First-principles data

compound & case & method & C 1s XPS peak shift in binding energy, referenced to C with 4 bonded H neighbours in CH$_{4}$ vapour [eV] \\
\hline
gaseous chloromethane (CH3Cl) & C atom (bonded to 3 H and Cl), isolated molecule & all-electron r2SCAN ΔSCF on r2SCAN+rVV10 geometries & 1.70 \\